DFT results

Calculations on a Zn atom (neighbours O at 1.96, 2.01, 2.02 and 2.03 Å; nearest metal Zn at 2.80 Å; 5.07 Å from the defect) at an O vacancy holding one H (charge 0; as H on metal; the missing O was bonded to 1 In, 1 Ga and 1 Zn; nearest metals In at 1.8 Å, Zn at 2.0 Å, Ga at 2.3 Å, In at 3.7 Å and Zn at 4.1 Å) in amorphous InGaZnO4 of low density (4.75 g/cm³) with HSE06 on r2SCAN geometries (remark: not checked against measurements; a learned potential made the glass; the isotropic part lacks core polarization; this form is never the stable one in HSE06) yield an A$_{iso}$(⁶⁷Zn) of 8.6 MHz, a zinc-67 principal hyperfine parameter A of smallest magnitude of 7.9 MHz, a ⁶⁷Zn hyperfine tensor eigenvalue of second-largest magnitude of 8.0 MHz and a largest-magnitude principal value of the ⁶⁷Zn hyperfine tensor of 9.9 MHz.